DFT results

compound  symmetry  case  method  result
RuCo2NiSi8  Cmmm, no. 65  biaxial ε_∥ = +1%, (001) plane  DFT (PBEsol)  longest distance from Co to its first shell of neighbours 2.344 Å; strain normal to the (001) plane -1.092 %
FeCoB2  P2_1/m, no. 11  +1.5% uniaxial strain parallel to [001]  DFT (PBEsol)  longest distance from Co to its first shell of neighbours 2.122 Å; mean transverse strain -0.488 %
Fe3Co  Cmmm  -1.5% uniaxial strain along [001]  DFT-LDA  longest distance from Co to its first shell of neighbours 2.389 Å; mean transverse strain 0.428 %
IrCo  Pm, no. 6  biaxial ε_∥ = -2%, (010) plane  DFT (PBE)  longest distance from Co to its first shell of neighbours 2.699 Å; strain normal to the (010) plane 1.203 %
FeCoPtNi  Pmmm, no. 47  biaxial ε_∥ = -2%, (001) plane  DFT (PBE)  longest distance from Co to its first shell of neighbours 2.622 Å; strain normal to the (001) plane 1.966 %